Simulation summary

compound & theory & remark & result \\
\hline
(Mg, Si)-codoped Ga2O3 (10^19.8 and 10^19.6 cm⁻³, respectively) grown at 1300 °C with anion share 1 under a hydrogen partial pressure of 10^−0.5 bar and post-annealed at 800 °C & HSE (33% exact exchange) with charged-cell correction & hydrogen from H2 or its compound with the anion, whichever gives it the lower chemical potential & acceptor level above the valence band maximum 1.25 eV \\
nitrogen-doped CuGaSe2 with a dopant concentration of 10^20.2 cm⁻³, grown at 950 °C with anion and copper shares of 0 and 0.4 respectively & r2SCAN & - & acceptor level above the valence band maximum 0.0408 eV; thermodynamic supersaturation 1.31 eV \\